DFT results

According to DFT-PBE, Cd5HgTe6 in C2/m (at 2 GPa) has a maximum first-shell bond length around tellurium of 3.096 Å and a relative volume change of -6.435 %.
At the DFT (r2SCAN) level, Cd4ZnTe5 in Imm2, no. 44 (biaxially strained by -3% in the (001) plane) shows a maximum first-shell bond length around tellurium of 2.831 Å and a strain along the (001) plane normal of 3.791 %.
According to DFT-PBEsol, MnZn3SeTe3 in Amm2 (at 1 GPa) has a maximum first-shell bond length around tellurium of 2.671 Å and a relative volume change of -1.819 %.
At the DFT-PBE level, BaAg2ZrTe4 in Cmm2, no. 35 (pressure: 1 GPa) shows a maximum first-shell bond length around tellurium of 3.002 Å and a relative volume change of -4.861 %.
According to DFT-PBE, Cd4PTe2Br in Pmm2, no. 25 (uniaxially strained by +2.4% along [100]) has a maximum first-shell bond length around tellurium of 2.975 Å and an average transverse strain of -0.882 %.
According to DFT (r2SCAN), Cd4SeTe3 in Pmm2, no. 25 has a maximum first-shell bond length around tellurium of 2.847 Å.
At the PBE+D3(BJ) level, TiMo2VTe8 in Pm, no. 6 (biaxially strained by -3.6% in the (001) plane) shows a maximum first-shell bond length around tellurium of 2.810 Å and a strain along the (001) plane normal of 4.287 %.
At the DFT-PBEsol level, Sb2SeTe2 in C2/m (+1% biaxial strain in the (001) plane) shows a maximum first-shell bond length around tellurium of 3.186 Å and a strain along the (001) plane normal of -0.842 %.
According to DFT-PBEsol, MnTe in Cmcm, no. 63 (biaxially strained by +3% in the (001) plane) has a maximum first-shell bond length around tellurium of 2.890 Å and a strain along the (001) plane normal of -2.856 %.
According to PBE+D3(BJ), In2SbAsSeTe5 in Pm, no. 6 (biaxially strained by -2% in the (001) plane) has a maximum first-shell bond length around tellurium of 3.090 Å and a strain along the (001) plane normal of 2.488 %.
At the DFT (r2SCAN) level, In2TeS in Ima2, no. 46 shows a maximum first-shell bond length around tellurium of 2.825 Å.
At the DFT-PBEsol level, CdMnSeTe in Cm, no. 8 (biaxially strained by -0.5% in the (001) plane) shows a maximum first-shell bond length around tellurium of 2.787 Å and a strain along the (001) plane normal of 0.527 %.